Computed values

When Hf6CN3 in Pm, #6 (-1.5% biaxial strain in the (100) plane) is calculated with LAK, the calculated E_gap is 0.00 eV.